Simulation summary

We ran HSE06 hybrid DFT on V_O+NH near the interface of amorphous Al2O3 on amorphous InGa3Zn2O8 (0.3 Å into the amorphous InGa3Zn2O8 from interface 1) (remark: one site in one model; the passivant doesn't stay bonded at the defect; this method missed its lab check) and found that its E(+1/0) − EV, with EV of amorphous InGa3Zn2O8 is 1.06 eV. When V_O + 2 H near the a-HfO2/a-InGa3Zn2O8 interface (2.5 Å into the amorphous InGa3Zn2O8 from interface 1) is calculated with HISS (remark: one site in one model; one charge is only metastable; includes a wider rearrangement of the stack; the same calculation in HSE06 missed its lab check), the E(+2/+1) − EV, with EV of amorphous InGa3Zn2O8 is 4.98 eV.